Simulation summary

With r²SCAN+U, we obtain for MgThO3 [Pnma] (no spin) an E_form of -3.67 eV per atom.